Calculated properties

formula	symmetry	case	theory	remark	formation energy [eV]
SnSi3C	Cm	neutral Si vacancy (site 4 of 6), 30-atom cell, from the pure elements	PBEsol	doubtful: this method may have relaxed the cell to another structure than the given one	-1.16
Ba3Mg4Au4	Immm	neutral B interstitial, 33-atom cell, from the pure elements	r²SCAN	-	1.78
ordered SnS0.5Se0.5	R3m	neutral Sn vacancy defect (v_Sn) (next to 3 S), 28-atom cell, from the pure elements	r2SCAN+rVV10	doubtful: it includes the strain energy of another functional's geometry	0.67
LiScNiSi	F-43m	neutral Li-on-Si antisite, 32-atom cell, from the pure elements	PET-OMat-S (machine-learned potential)	-	2.83
Al3 Fe1 Ir4	P4/mmm	neutral Ir vacancy defect (v_Ir), 32-atom cell, from the pure elements	MACE-MPA-0 (machine-learned potential)	-	1.36
Al11 Ca1 Rh1	P-1	neutral Ca-on-Al antisite (Ca_Al) (next to 10 Al), 26-atom cell, from the pure elements	r²SCAN	-	1.52
ordered Ta0.5Nb0.5WCo6	P3m1	neutral W vacancy defect (v_W) (site 2 of 2), 48-atom cell, from the pure elements	PET-OMat-S (machine-learned potential)	-	3.75
Hf1 Mg2 Pt3	P-3m1	neutral Mg vacancy defect (v_Mg) (next to 3 Hf, 3 Mg and 8 Pt), 36-atom cell, from the pure elements	r2SCAN+SOC	doubtful: it includes the strain energy of another functional's geometry	2.48